formula  symmetry  theory  density ρ [g/cm3]  mean nearest-neighbour (NN) spacing [Å]  unit cell dimension a [Å]  cell length c [Å]  mean bond length between the K site and its 8 nearest neighbours [Å]  measured
KYF4  R-3m, no. 166  DFT (PBE)  3.427  2.317  4.026  21.12  2.788  KYF4 (phase not stated): density = 3.6 g/cm³